DFT results

Ti3GeTe8 (space group P2, No. 3) by MACE-MPA-0 (machine-learned potential) (remark: doubtful: the cell and its end members may not have kept one structure) → ΔH_mix relative to GeTe2 (Pbcn) and TiTe2 (Pbcn) 6.513 meV atom⁻¹